Bi in Im-3m by r2SCAN+rVV10 → width of the hyperbolic range of photon energy 0.00 eV, chroma C* 5, lightness L* 91, redness a* 1, yellowness b* 5, least plasma energy over polarisations 10.57 eV